r²SCAN+rVV10 run on monoclinic Tl2Sr(TeO3)2 [C2/m, #12] finished: nearest neighbours (Te–O) = 1.86 Å, nearest neighbours (Sr–O) = 2.50 Å, nearest neighbours (Tl–O) = 2.52 Å
r²SCAN+U shifted to the HSE06 gap run on tetragonal CrZrSnO6 [P4_2nm, #102] finished: refractive index at long wavelengths = 2.27, electronic permittivity = 5.16, refractive index at 589 nm = 2.49, birefringence at long wavelengths = 0.004, birefringence at 589 nm = 0.052, onset of direct absorption at 1 per μm = 2.34 eV
r2SCAN run on Sr2AgAu7 [P-4m2] finished: colour CIELAB (L*) = 77, colour CIELAB (a*) = -2, colour CIELAB (b*) = 12, colour CIELAB (C*) = 12
r2SCAN run on rhombohedral CePaN2 [R-3m, #166] finished: absorption of a small sphere in water (400 to 700 nm) = 20 μm²/μm³, absorption of a small sphere in water (700 to 1350 nm) = 9.9 μm²/μm³
r2SCAN run on NiGaSn [F-43m] finished: plasma frequency = 7.42 eV, rms Fermi velocity = 10.8 ×10⁵ m/s, resistivity times mean free path = 9.81 ×10⁻¹⁶ Ω m²
r2SCAN run on orthorhombic VCr5 [Cmmm, #65] (remark: metallic, and in good metals electrons carry most of the heat) finished: bulk over shear modulus = 1.19, longitudinal sound speed = 6.09 km/s, transverse sound speed = 3.83 km/s, mean sound speed = 4.22 km/s, Debye temperature = 535 K, minimum lattice thermal conductivity = 1.4 W/(m K)
r2SCAN run on Y3PtAl3 [C2/m] finished: volume = 23 Å³/atom
r²SCAN+rVV10 run on NbOI2 [C2] finished: bulk modulus = 30 GPa